First-principles data

* S at the Σ11 (332)[1-10] symmetric tilt grain boundary in bcc Mo, one solute atom per 0.93 nm²: DFT-r2SCAN (remark: only its sign was checked against measurements) Rice-Wang change in work of separation per solute atom, solute left in its as-cleaved position (negative if embrittling) -2.23 eV, segregation-induced change in ideal work of fracture per unit area, solute staying at its as-cleaved site -0.38 J m-2
* Ti at the coincidence interface of Rh(111) with Ta-terminated WC-type TaN(0001), one solute atom per 1.00 nm², matched at 16:13 surface cells, rotated by 13.9°, TaN strained by 1.5% and 1.5%: DFT-r2SCAN (remark: this method missed its lab check; an idealized interface, with no sites tried inside the TaN; the host has moments that may be an artifact; the conductor would break within itself first) effect of solute on work of separation, per solute atom, Rice-Wang (positive = cohesion-enhancing, negative = embrittling), Rh-side fracture surface carrying the solute -0.49 eV, change in work of separation per unit area (solute on the Rh fracture surface) -0.08 J m-2
* Al₃Sc (L12, Cu3Au structure type), Σ5 (210)[001] symmetric tilt GB, W on Al site, one solute atom per 1.12 nm²: DFT-PBEsol (remark: not checked against measurements) effect of solute on work of separation, per solute atom, Rice-Wang (positive = cohesion-enhancing, negative = embrittling), ground-state solute site on either fracture surface 0.51 eV
* Mn substituted for Al at the (211) twin boundary of θ-phase CuAl₂, one solute atom per 0.74 nm²: DFT-PBEsol (remark: not checked against measurements) Rice-Wang change in work of separation per solute atom, solute left in its as-cleaved position (negative if embrittling) 0.70 eV